Calculated properties

a single Cu adatom at an A step (with a square microfacet) of Au(111) by transition-state theory on r2SCAN+rVV10 (remark: this method missed its lab check on barriers; only a scale, as the barrier is under 3 kT) -> rate per path of hopping on the terrace (250 °C) 2.4e+11 s⁻¹, rate per path of hopping on the terrace (400 °C) 3.9e+11 s⁻¹